Cd6S5Se (P-4m2), point defect Zn_Cd (site 1 of 3), 1 in 12 by DFT (LDA) -> calculated largest spacing between adjacent energy levels near the Fermi level 0.816 eV, calculated occupied-unoccupied gap 0.816 eV
CrNb2V (C2) by DFT-PBEsol -> volume 14.8 Å³/atom
ordered Sc2S0.5Te2.5 (P-1), point defect As_Te (site 1 of 3), 1 in 15 by OFR2 (remark: doubtful: it includes the strain energy of another functional's geometry) -> substitution energy 0.75 eV
CaIrLaSr2 (P4/mmm), point defect Mn_Ir, 1 in 6 by PET-OMat-S (machine-learned potential) -> substitution energy 2.54 eV
BiSb2GaSe6, Zn substituting for Ga in a sheet, 1 in 4 by DFT (r2SCAN) (remark: doubtful: it includes the strain energy of another functional's geometry) -> substitution energy 0.23 eV
Cu2Na2S4Zr (C2/m) by MACE-MPA-0 (machine-learned potential) -> volume 19.0 Å³/atom
CoPSe (P213) by DD-r2SCANH -> calculated largest spacing between adjacent energy levels near the Fermi level 1.389 eV, calculated occupied-unoccupied gap 1.389 eV
Mg3Si2(100) slab (P43212), 5.2 Å film by hybrid DFT (HSE06) (remark: doubtful: it includes the strain energy of another functional's geometry) -> E_surf 0.74 J m-2